Calculated properties

1. SiO2(101) (α-cristobalite, 4.9 single silanols/nm²), band of the Si-O stretch of O bonded to Hf and Si (mixed with the Hf-O stretch of O bonded to Hf and Si; one mode per cell) at the reacting site after the step O-Hf(C5H5)2Cl* + H2O → O-Hf(C5H5)2(OH)* + HCl (earlier: HfCp2Cl2 binds at O-H and loses Cl as HCl), A_cell = 1.6 nm²: PBEsol (remark: not checked against measurements; another conformer than in r2SCAN+rVV10; the product may have lower forms) integrated IR absorption intensity per cell, polarised along the surface normal 380 km/mol
2. pristine Ru(0001) slab, band of the W-F stretch of F bonded to W (one mode per cell) at the reacting site after the step WF4* → WF3* + F* (earlier: WF6 dissociates at its bond to F, then the fragment gives F to the face), A_cell = 1.0 nm²: rev-vdW-DF2 (remark: not checked against measurements; the product may have lower forms) integrated IR absorption intensity per cell, polarised along the surface normal 91 km/mol
3. hydroxylated α-Al2O3(0001), with 15.3 bridging OH per nm², band of the symmetric Mo-O stretch of O bonded to two Al and Mo (mixed with the skeletal bend at Al bonded to six O; bend of OH bonded to two Al; one mode per cell) at the reacting site before the step O-H* + (O)2MoF4* → (O)3MoF3* + HF (earlier: MoF6 binds at O-H and loses F as HF, then the grafted group loses F as HF to another O-H), 1.4 nm² cell: PBEsol (remark: not checked against measurements) integrated IR absorption intensity per cell, polarised along the surface normal 88 km/mol
4. amorphous Si3N4 surface carrying 4.3 × 10¹⁴ NH2/cm² and 4.3 × 10¹⁴ NH/cm², band of the antisymmetric N-H stretch of NH2 bonded to Si (the lower in wavenumber of 2 such; one mode per cell) at the reacting site before the step N-H* + Hf(NMe2)4 → N-Hf(NMe2)3* + HNMe2, A_cell = 1.2 nm²: r2SCAN+rVV10 (remark: not checked against measurements; one small patch, and a learned potential made the glass) integrated IR absorption intensity per cell, polarised along the surface normal 2.5 km/mol
5. H-covered Si(001)-2×1, band of the Sn-H stretch of SnH bonded to three Si (one mode per cell) at the reacting site before the step H* + H* → H2(g) (at neighbouring atoms of two dimers in one row (Si-H and Sn-H)), 2.4 nm² cell: PBEsol (remark: not checked against measurements; rough, from few k-points) infrared band strength per cell, summed over the two in-plane axes 63 km/mol
6. clean (-111) surface of HfO2 in the monoclinic phase, band of the Si-O stretch of O bonded to two Hf and Si (one mode per cell) at the reacting site after the step SiCl4 → SiCl3* + Cl*, A_cell = 1.3 nm²: PBEsol (remark: not checked against measurements; the product may have lower forms) integrated IR absorption intensity per cell, polarised along the surface normal 140 km/mol
7. amorphous InGaZnO4 slab bearing 6.9 OH per square nanometer of surface, band of the bend of OH bonded to Ga and In (the 2nd highest in wavenumber of 3 such; one mode per cell) at the reacting site before the step O-H* + O-AlMe2* → (O)2AlMe* + CH4 (earlier: AlMe3 monomer binds at O-H and loses Me as CH4), A_cell = 1.2 nm²: r2SCAN+rVV10 (remark: not checked against measurements; one small patch, and a learned potential made the glass; noisy force constants) integrated IR absorption intensity per cell, polarised along the surface normal 26 km/mol
8. bare Mo(110), band of the symmetric Mo-Si stretch of SiH bonded to three Mo (one mode per cell) at the reacting site after the step SiH3(NiPr2) → SiH3* + NiPr2*, 1.1 nm² cell: PBEsol (remark: not checked against measurements; the product may have lower forms) integrated IR absorption intensity per cell, polarised along the surface normal 0.7 km/mol